With r2SCAN meta-GGA, we obtain for CuAl3Se5 (P1, #1) (remark: signs depend on the cell's orientation) a linear electro-optic coefficient r42 of 0.41 pm/V, a linear electro-optic coefficient r51 of -0.37 pm/V, a linear electro-optic coefficient r32 of -0.30 pm/V, a linear electro-optic coefficient r43 of -0.29 pm/V, a linear electro-optic coefficient r11 of 0.21 pm/V and a linear electro-optic coefficient r33 of -0.09 pm/V.
With r2SCAN meta-GGA, we obtain for NaNbS6 (Cc, #9) (remark: signs depend on the cell's orientation) a linear electro-optic coefficient r33 of 0.27 pm/V, a linear electro-optic coefficient r21 of 0.16 pm/V, a linear electro-optic coefficient r13 of -0.10 pm/V and a linear electro-optic coefficient r51 of 0.04 pm/V.
Calculations on YAgTeSe (P21, #4) with r²SCAN and r²SCAN+rVV10 (remark: signs depend on the cell's orientation) yield a linear electro-optic coefficient r52 of -0.35 pm/V and a linear electro-optic coefficient r41 of 0.26 pm/V.
Calculations on BaGeB2Se6 (P1) with r2SCAN meta-GGA (remark: signs depend on the cell's orientation) yield a linear electro-optic coefficient r22 of 5.08 pm/V, a linear electro-optic coefficient r11 of 2.79 pm/V, a linear electro-optic coefficient r53 of -2.69 pm/V, a linear electro-optic coefficient r31 of -2.50 pm/V, a linear electro-optic coefficient r61 of -1.86 pm/V and a linear electro-optic coefficient r13 of 1.70 pm/V.
Calculations on SrAlSiH (P3m1, #156) with r2SCAN meta-GGA (remark: signs depend on the cell's orientation) yield a linear electro-optic coefficient r33 of -9.07 pm/V, a linear electro-optic coefficient r51 of -0.61 pm/V, a linear electro-optic coefficient r22 of 0.19 pm/V and a linear electro-optic coefficient r13 of -0.11 pm/V.
Calculations on Fe2SeS3 (Pm, #6) with r2SCAN meta-GGA (remark: signs depend on the cell's orientation) yield a linear electro-optic coefficient r21 of -0.52 pm/V, a linear electro-optic coefficient r11 of -0.52 pm/V, a linear electro-optic coefficient r31 of -0.36 pm/V, a linear electro-optic coefficient r13 of -0.35 pm/V, a linear electro-optic coefficient r62 of -0.32 pm/V and a linear electro-optic coefficient r23 of -0.28 pm/V.
Calculations on La3Y5O12 (P1) with r2SCAN meta-GGA (remark: signs depend on the cell's orientation) yield a linear electro-optic coefficient r62 of -0.11 pm/V, a linear electro-optic coefficient r41 of -0.11 pm/V, a linear electro-optic coefficient r33 of 0.10 pm/V, a linear electro-optic coefficient r23 of -0.06 pm/V, a linear electro-optic coefficient r42 of 0.03 pm/V and a linear electro-optic coefficient r31 of -0.02 pm/V.
With r2SCAN meta-GGA, we obtain for MgZn3S4 (Pm, #6) (remark: signs depend on the cell's orientation) a linear electro-optic coefficient r31 of -0.64 pm/V, a linear electro-optic coefficient r53 of -0.59 pm/V, a linear electro-optic coefficient r13 of 0.03 pm/V and a linear electro-optic coefficient r51 of 0.01 pm/V.
Calculations on Ca2ZrSnO6 (R3, #146) with r2SCAN meta-GGA (remark: signs depend on the cell's orientation) yield a linear electro-optic coefficient r33 of 3.38 pm/V, a linear electro-optic coefficient r22 of -0.53 pm/V, a linear electro-optic coefficient r11 of 0.17 pm/V, a linear electro-optic coefficient r13 of 0.11 pm/V, a linear electro-optic coefficient r51 of 0.11 pm/V and a linear electro-optic coefficient r41 of 0.00 pm/V.
With r²SCAN and r²SCAN+rVV10, we obtain for GaSe2 (P1, #1) (remark: signs depend on the cell's orientation) a linear electro-optic coefficient r21 of 4.22 pm/V, a linear electro-optic coefficient r32 of 4.06 pm/V, a linear electro-optic coefficient r42 of -3.40 pm/V, a linear electro-optic coefficient r63 of -3.26 pm/V, a linear electro-optic coefficient r52 of -2.78 pm/V and a linear electro-optic coefficient r41 of -1.81 pm/V.
Calculations on gallium(III) telluride (Ga2Te3) (Imm2, #44) with r²SCAN and r²SCAN+rVV10 (remark: signs depend on the cell's orientation) yield a linear electro-optic coefficient r13 of 11.1 pm/V, a linear electro-optic coefficient r51 of 10.0 pm/V, a linear electro-optic coefficient r33 of 5.08 pm/V, a linear electro-optic coefficient r42 of -3.90 pm/V and a linear electro-optic coefficient r23 of -3.49 pm/V.
Calculations on PZT 25/75 (Pb4ZrTi3O12) (I4mm, #107) with r2SCAN meta-GGA (remark: signs depend on the cell's orientation) yield a linear electro-optic coefficient r51 of -24.2 pm/V, a linear electro-optic coefficient r13 of -7.54 pm/V and a linear electro-optic coefficient r33 of -3.84 pm/V.
Calculations on MgCdS2 (I-42d) with r2SCAN meta-GGA (remark: signs depend on the cell's orientation) yield a linear electro-optic coefficient r63 of -1.90 pm/V and a linear electro-optic coefficient r41 of -1.69 pm/V.
Calculations on PrBS3 (Pna21, #33) with r2SCAN meta-GGA (remark: signs depend on the cell's orientation) yield a linear electro-optic coefficient r42 of -4.72 pm/V, a linear electro-optic coefficient r23 of -3.71 pm/V, a linear electro-optic coefficient r33 of 2.79 pm/V, a linear electro-optic coefficient r51 of -0.21 pm/V and a linear electro-optic coefficient r13 of -0.09 pm/V.
With r2SCAN meta-GGA, we obtain for LiBeSb (P63mc, #186) (remark: signs depend on the cell's orientation) a linear electro-optic coefficient r33 of 3.24 pm/V, a linear electro-optic coefficient r51 of 0.90 pm/V and a linear electro-optic coefficient r13 of 0.45 pm/V.
Calculations on Zr2Ru3Sb2 (R3m) with r2SCAN meta-GGA (remark: signs depend on the cell's orientation) yield a linear electro-optic coefficient r33 of -1.62 pm/V, a linear electro-optic coefficient r51 of 0.51 pm/V, a linear electro-optic coefficient r22 of -0.40 pm/V and a linear electro-optic coefficient r13 of 0.23 pm/V.